First-principles data

the gas-phase ion-pair formation e⁻ + NMe2Pr → (CH3)2NCHCH2CH3⁺ + H⁻ + e⁻ (parent molecule: N,N-dimethylpropylamine) was studied in r²SCAN-D4//ωB97X-D3(BJ) (remark: not checked against measurements), where its thermochemical threshold energy at 0 K equals 8.15 eV.
Within ωB97M-V//ωB97X-D3(BJ), the gas-phase dissociative ionization e⁻ + MoO2Cl(NEtMe) → MoO2Cl⁺ + NEtMe + 2 e⁻ (remark: not checked against measurements) is found to have a thermochemical threshold energy at 0 K of 12.97 eV.
Within PBE0-D3(BJ)//ωB97X-D3(BJ), the gas-phase dissociative ionization e⁻ + SiMe2(OSiMe3)2 → (CH3)2SiOSi(CH3)2OSi(CH3)3 + CH3⁺ + 2 e⁻ (parent molecule: octamethyltrisiloxane) (remark: not checked against measurements) is found to have a thermochemical threshold energy at 0 K of 13.84 eV.
the gas-phase dissociative electron attachment e⁻ + NI2 → NI⁻ (as loosely held pieces) + I was studied in B2GP-PLYP-D3(BJ)//ωB97X-D3(BJ) (remark: not checked against measurements), where its thermochemical threshold energy at 0 K equals -0.20 eV.
the gas-phase dissociative electron attachment e⁻ + ZrEtCl2 → ZrCl2 + C2H5⁻ was studied in r²SCAN-D4//ωB97X-D3(BJ) (remark: not checked against measurements), where its thermochemical threshold energy at 0 K equals 3.29 eV.
Within PBE0-D3(BJ)//ωB97X-D3(BJ), the gas-phase ion-pair formation e⁻ + SiEt(NMe2)3 → SiEt(NMe2)2⁺ + NMe2⁻ + e⁻ (remark: not checked against measurements) is found to have a thermochemical threshold energy at 0 K of 8.69 eV.
Within CCSD(T)//ωB97X-D3(BJ), the gas-phase dissociative electron attachment e⁻ + SiMe2Et → SiMeEt⁻ + CH3 (remark: not checked against measurements) is found to have a thermochemical threshold energy at 0 K of 2.13 eV.
the gas-phase electron-impact dissociative ionization W(CO)(N2) + e⁻ → CO⁺ + W(N2) + 2e⁻ was studied in CCSD(T)//ωB97X-D3(BJ) (remark: not checked against measurements; includes a large, rough spin-orbit shift; a ground state's spin is unsure), where its thermochemical threshold energy at 0 K equals 15.19 eV.
Within PBE0-D3(BJ)//ωB97X-D3(BJ), the gas-phase ion-pair formation e⁻ + SnMe(CF3) → SnMe⁺ + CF3⁻ + e⁻ (remark: not checked against measurements) is found to have a thermochemical threshold energy at 0 K of 7.61 eV.
Within B2GP-PLYP-D3(BJ)//ωB97X-D3(BJ), the reaction SnH3I(g) + e⁻ → SnH2I⁺(g) + H⁻(g) + e⁻ (remark: not checked against measurements) is found to have a thermochemical threshold energy at 0 K of 9.99 eV.
Within CCSD(T)//ωB97X-D3(BJ), electron-impact dissociative attachment of TiHCl3 gas forming TiHCl2 and Cl⁻ (remark: not checked against measurements; some of this molecule's thresholds have a large triples correction) is found to have a thermochemical threshold energy at 0 K of 0.79 eV.
Within CCSD(T)//ωB97X-D3(BJ), the gas-phase dissociative ionization e⁻ + GeMe2(NH2) → GeMe2⁺ + NH2 + 2 e⁻ (remark: not checked against measurements) is found to have a thermochemical threshold energy at 0 K of 10.48 eV.
Within r²SCAN-D4//ωB97X-D3(BJ), electron-impact dissociative attachment of SeHCl gas forming SeCl and H⁻ (remark: not checked against measurements) is found to have a thermochemical threshold energy at 0 K of 2.26 eV.
Within PBE0-D3(BJ)//ωB97X-D3(BJ), the gas-phase dissociative ionization e⁻ + InMe3(NMe3) → InMe3⁺ + NMe3 + 2 e⁻ (remark: not checked against measurements) is found to have a thermochemical threshold energy at 0 K of 8.67 eV.
the gas-phase electron-impact dissociative ionization Sn(NH2)2 + e⁻ → NH2⁺ + Sn(NH2) + 2e⁻ was studied in r²SCAN-D4//ωB97X-D3(BJ) (remark: not checked against measurements), where its thermochemical threshold energy at 0 K equals 14.16 eV.
the reaction SiHFBr2(g) + e⁻ → SiFBr2⁺(g) + H⁻(g) + e⁻ was studied in CCSD(T)//ωB97X-D3(BJ) (remark: not checked against measurements), where its thermochemical threshold energy at 0 K equals 11.09 eV.